DFT results

Compound, Symmetry, Functional, Average volume per atom [Å3/atom]
ordered Mg0.2Zn0.8S, R3m, PET-OMat-S (machine-learned potential), 20.8